Simulation summary

| Compound | Space group | experimental value | Theory | Result |
|---|---|---|---|---|
| BeZnSi2As4 | I-42m | - | r2SCAN | ρ_calc 4.45 g cm⁻³; formation energy with respect to competing phases 27 meV atom⁻¹; cohesive energy per atom 3.52 eV/atom |
| AcGe2 | Cmmm | - | r2SCAN | ρ_calc 7.82 g cm⁻³; formation energy with respect to competing phases 45 meV atom⁻¹; cohesive energy per atom 4.43 eV/atom; density of states at the Fermi level 0.50 per eV per atom |
| Ba2PtGe2Si | Pmm2 | - | r2SCAN+rVV10 | ρ_calc 6.76 g cm⁻³; formation energy with respect to competing phases 109 meV atom⁻¹; cohesive energy per atom 4.66 eV/atom; density of states at the Fermi level 0.48 per eV per atom |
| Ru5Si | P-62m | - | r2SCAN | ρ_calc 11.08 g cm⁻³; formation energy with respect to competing phases 192 meV atom⁻¹; cohesive energy per atom 6.05 eV/atom; density of states at the Fermi level 0.95 per eV per atom |
| Ca3MgSnTe5 | Imm2 | - | r2SCAN+rVV10 | ρ_calc 4.84 g cm⁻³; cohesive energy per atom 3.83 eV/atom |
| KMn4Ir2As2 | P4/mmm | - | r2SCAN | ρ_calc 7.93 g cm⁻³; formation energy with respect to competing phases 31 meV atom⁻¹; cohesive energy per atom 4.27 eV/atom; density of states at the Fermi level 0.23 per eV per atom |
| HgInP2 | P-4m2 | - | r2SCAN+rVV10 | ρ_calc 6.28 g cm⁻³; formation energy with respect to competing phases 242 meV atom⁻¹; cohesive energy per atom 2.55 eV/atom; density of states at the Fermi level 0.45 per eV per atom |
| SrDy3Si4 | Pmn21 | - | r2SCAN+rVV10 | ρ_calc 6.33 g cm⁻³; formation energy with respect to competing phases 38 meV atom⁻¹; density of states at the Fermi level 0.44 per eV per atom |
| LiGeO2F | C2/m | - | r2SCAN+rVV10 | ρ_calc 4.63 g cm⁻³; formation energy with respect to competing phases 72 meV atom⁻¹; cohesive energy per atom 4.80 eV/atom |
| LiIn2GaAs2Te2 | P-4m2 | - | r2SCAN+rVV10 | ρ_calc 5.17 g cm⁻³; formation energy with respect to competing phases 33 meV atom⁻¹; cohesive energy per atom 3.18 eV/atom |
| ordered Mg0.5Zn0.5As | P212121 | - | r2SCAN+rVV10 | ρ_calc 4.84 g cm⁻³; formation energy with respect to competing phases 78 meV atom⁻¹; cohesive energy per atom 2.78 eV/atom |
| TiNbN2 | R-3m | - | r2SCAN | ρ_calc 6.94 g cm⁻³; formation energy with respect to competing phases 99 meV atom⁻¹; cohesive energy per atom 6.71 eV/atom; density of states at the Fermi level 0.41 per eV per atom |
| Li2Ni2Mo3O12 | C2/c | Li2Ni2Mo3O12 (Pnma): density 4.36 g/cm³ (single crystal) | r2SCAN+U | ρ_calc 4.02 g cm⁻³; formation energy with respect to competing phases 27 meV atom⁻¹ |
| BaLaPd2As2O2 | Pmma | - | r2SCAN | ρ_calc 6.65 g cm⁻³; formation energy with respect to competing phases 51 meV atom⁻¹; cohesive energy per atom 5.02 eV/atom; density of states at the Fermi level 0.26 per eV per atom |
| LuCl2 | P63/mmc | - | r2SCAN+D4 | ρ_calc 5.59 g cm⁻³; formation energy with respect to competing phases 78 meV atom⁻¹ |
| KHfTi2N4 | R3m | - | r2SCAN | ρ_calc 6.43 g cm⁻³; formation energy with respect to competing phases 73 meV atom⁻¹; cohesive energy per atom 6.02 eV/atom; density of states at the Fermi level 0.32 per eV per atom |
| Mg2CdAs2 | Ibca | - | r2SCAN | ρ_calc 4.26 g cm⁻³; formation energy with respect to competing phases 9 meV atom⁻¹; cohesive energy per atom 2.63 eV/atom |
| NaCl-type terbium phosphide | - | - | r2SCAN | ρ_calc 6.82 g cm⁻³; formation energy with respect to competing phases -269 meV atom⁻¹; density of states at the Fermi level 0.08 per eV per atom |
| Tl3Ga5O12 | Ia-3d | - | r2SCAN | ρ_calc 8.16 g cm⁻³; formation energy with respect to competing phases 17 meV atom⁻¹; cohesive energy per atom 4.31 eV/atom |
| BN | P-62c | BN (zinc blende (c-BN), F-43m): density 3.47 g/cm³ | r2SCAN+D4 | ρ_calc 2.24 g cm⁻³; formation energy with respect to competing phases 5 meV atom⁻¹ |
| ReAu5Bi6Sb6 | P-3 | - | r2SCAN | ρ_calc 11.03 g cm⁻³; formation energy with respect to competing phases 124 meV atom⁻¹; cohesive energy per atom 2.89 eV/atom; density of states at the Fermi level 0.44 per eV per atom |
| Sr4Ta2S9 | P2/c | - | r2SCAN | ρ_calc 4.43 g cm⁻³; formation energy with respect to competing phases 33 meV atom⁻¹; cohesive energy per atom 5.14 eV/atom |
| Zr25Pd3Ge12 | P63/mcm | - | r2SCAN | ρ_calc 7.23 g cm⁻³; formation energy with respect to competing phases 47 meV atom⁻¹; cohesive energy per atom 5.80 eV/atom; density of states at the Fermi level 0.73 per eV per atom |
| Na3PtO4 | P2/c | - | r2SCAN | ρ_calc 5.86 g cm⁻³; formation energy with respect to competing phases 8 meV atom⁻¹; cohesive energy per atom 3.83 eV/atom |
| InSe (indium monoselenide) | C2/m | InSe (phase not stated): density 5.55 g/cm³ | rev-vdW-DF2 | ρ_calc 5.33 g cm⁻³; formation energy with respect to competing phases 34 meV atom⁻¹ |
| PdPt3Sc4O14 | Pmna | - | r2SCAN | ρ_calc 7.62 g cm⁻³; formation energy with respect to competing phases -2 meV atom⁻¹; cohesive energy per atom 5.63 eV/atom |
| Ba12SrO6(O2)7 | I4/mmm | - | r2SCAN | ρ_calc 5.69 g cm⁻³; formation energy with respect to competing phases 32 meV atom⁻¹; cohesive energy per atom 4.83 eV/atom |
| WS3 (tungsten trisulfide) | Im-3 | - | r2SCAN | ρ_calc 6.08 g cm⁻³; formation energy with respect to competing phases 315 meV atom⁻¹; cohesive energy per atom 4.56 eV/atom; density of states at the Fermi level 0.06 per eV per atom |
| Ni2Rh2As5 | P-6m2 | - | r2SCAN | ρ_calc 7.89 g cm⁻³; formation energy with respect to competing phases 137 meV atom⁻¹; cohesive energy per atom 4.17 eV/atom; density of states at the Fermi level 0.45 per eV per atom |
| KVN2 | R3 | - | r2SCAN | ρ_calc 2.80 g cm⁻³; formation energy with respect to competing phases 117 meV atom⁻¹; cohesive energy per atom 4.61 eV/atom |
| W2MoTe6 | Cmcm | - | optB86b-vdW | ρ_calc 8.93 g cm⁻³; formation energy with respect to competing phases 16 meV atom⁻¹ |
| Al4Ge9SiO26 | P-1 | - | r2SCAN+rVV10 | ρ_calc 5.61 g cm⁻³; formation energy with respect to competing phases 41 meV atom⁻¹; cohesive energy per atom 5.58 eV/atom |